We ran r2SCAN+rVV10 on rhombohedral Li5AsSe in R3m and found that its ρ_calc is 2.78 g/cc, its decomposition energy (negative if stable) is 39 meV atom⁻¹ and its energy of cohesion is 3.02 eV atom⁻¹. When Er2AlSi2 in Immm is calculated with PBE, the ρ_calc is 6.98 g/cc, the decomposition energy (negative if stable) is -15 meV atom⁻¹ and the density of states at the Fermi energy is 0.51 per eV per atom. We ran r2SCAN+rVV10 on orthorhombic AuCl in Cmcm and found that its ρ_calc is 8.12 g/cc, its decomposition energy (negative if stable) is 57 meV atom⁻¹ and its energy of cohesion is 2.82 eV atom⁻¹. In the lab, AuCl (I41/amd) shows a cohesive energy of 526 kJ/mol (heats of formation). In the lab, AuCl (orthorhombic) shows a density of 7.6 g/cm³ (298 K). We ran PBE on orthorhombic LaBC3 in Pbam and found that its ρ_calc is 5.44 g/cc, its decomposition energy (negative if stable) is 40 meV atom⁻¹, its energy of cohesion is 7.04 eV atom⁻¹ and its density of states at the Fermi energy is 0.28 per eV per atom. When tetragonal V2(PO4)2F3 in I4mm is calculated with r2SCAN+U, the ρ_calc is 2.70 g/cc and the decomposition energy (negative if stable) is 42 meV atom⁻¹. We ran r2SCAN+rVV10 on tetragonal RbCoO2 in I-42d and found that its ρ_calc is 4.71 g/cc, its decomposition energy (negative if stable) is 12 meV atom⁻¹ and its energy of cohesion is 4.35 eV atom⁻¹. Measurements on RbCoO2 (orthorhombic, Pbca) find a density of 4.46 g/cm³ (powder, directly measured, not X-ray density). We ran r2SCAN+rVV10 on vacancy-ordered double perovskite Cs2TiI6 and found that its ρ_calc is 4.80 g/cc, its decomposition energy (negative if stable) is -60 meV atom⁻¹ and its energy of cohesion is 3.02 eV atom⁻¹. When LiBeSb in F-43m is calculated with r²SCAN, the ρ_calc is 4.50 g/cc, the decomposition energy (negative if stable) is -9 meV atom⁻¹ and the energy of cohesion is 2.98 eV atom⁻¹. We ran r2SCAN+rVV10 on monoclinic TlMn3O6 in C2/m and found that its ρ_calc is 5.50 g/cc, its decomposition energy (negative if stable) is 54 meV atom⁻¹ and its energy of cohesion is 4.86 eV atom⁻¹. When hexagonal VSi2 is calculated with r²SCAN, the ρ_calc is 4.75 g/cc, the decomposition energy (negative if stable) is -115 meV atom⁻¹, the energy of cohesion is 5.13 eV atom⁻¹ and the density of states at the Fermi energy is 0.52 per eV per atom. Experiment gives VSi2 (P6222) a density of 4.7 g/cm³ (hexagonal). When hexagonal K3Mn2Sn2 in P6/mmm is calculated with r²SCAN, the ρ_calc is 2.14 g/cc, the decomposition energy (negative if stable) is 465 meV atom⁻¹, the energy of cohesion is 1.97 eV atom⁻¹ and the density of states at the Fermi energy is 0.28 per eV per atom. We ran r2SCAN+rVV10 on tetragonal RbF·2H2O in P4mm and found that its ρ_calc is 2.70 g/cc and its energy of cohesion is 3.63 eV atom⁻¹. We ran r²SCAN on cubic La3Al in Pm-3n and found that its ρ_calc is 5.67 g/cc, its energy of cohesion is 3.98 eV atom⁻¹ and its density of states at the Fermi energy is 0.983 per eV per atom. Measurements on La3Al (hexagonal, P63/mmc) find a density of 5.971 g/cm³ (X-ray density). When monoclinic AgAuF8 in C2/m is calculated with PBE, the ρ_calc is 4.39 g/cc and the energy of cohesion is 2.33 eV atom⁻¹. We ran r2SCAN+rVV10 on ReCl2F2 in I4/mmm and found that its ρ_calc is 4.45 g/cc, its decomposition energy (negative if stable) is 149 meV atom⁻¹ and its energy of cohesion is 3.92 eV atom⁻¹. We ran PBE on PbFCl-type LaSeF in P4/nmm and found that its ρ_calc is 6.28 g/cc, its decomposition energy (negative if stable) is -5 meV atom⁻¹ and its energy of cohesion is 5.66 eV atom⁻¹.